Computed values

wilkmanite (Ni₃Se₄) (space group C2/m, no. 12), ε_biax = +4.5% in the (010) plane, all other strains zero
functional: LAK
DOS within ~0.2 eV of EF: 0.644 states/eV per atom

orthorhombic LiTaS₃ (space group Amm2, no. 38)
functional: PBEsol
volume: 23 Å³ per atom

O3-NiO₂, +2.4% isotropic strain within the (0001) plane
functional: LDA
remark: doubtful
directional harmonic mean hole mass ⟨1/mh*⟩⁻¹: 3.706 m₀

trigonal ordered Mg₀.₂₅Cd₀.₂₅Zn₀.₅S (space group P3m1, no. 156), ε_[0001] = -3%, uniaxial
functional: PBEsol
lattice parameter along the a axis: 3.949 Å
c-axis length: 12.50 Å
density: 3.892 g cm⁻³
average nearest-neighbor distance: 2.351 Å
shortest center-to-vertex distance in the S coordination polyhedron: 2.300 Å
maximum first-shell bond length around sulfur: 2.493 Å